Co3RuAl4 (Im-3m, no. 229)
functional: PBEsol+DMFT
largest long-lived d-shell local moment in the paramagnetic state: 0.077 μB
max. instantaneous d moment: 1.326 μB
quasi-particle mass in units of the bare band mass: 1.326

AgBC4N4 (silver tetracyanoborate) (P-43m, no. 215), +1.6% uniaxial strain along [001]
functional: r2SCAN
remark: doubtful
hole effective mass (harmonic mean over directions): 4.487 m₀

Mg3Nb2O8 (C2/m, no. 12), -3% uniaxial strain along [100], other dimensions held
functional: r2SCAN
strong-absorption edge at α = 10 × 10⁴ cm⁻¹: 5.277 eV
reflectance R at λ = 589 nm: 11.55 %
optical constant n at 589 nm: 2.030
k (589 nm): 0.000
optical constant n at 193 nm: 2.345
k (193 nm): 1.054

Mg2MnCl6 (C2/m), spins alternating (001) planes
functional: r2SCAN+rVV10
theoretical density: 2.646 g/cm^3
nearest-neighbor distance averaged over all atoms: 2.498 angstrom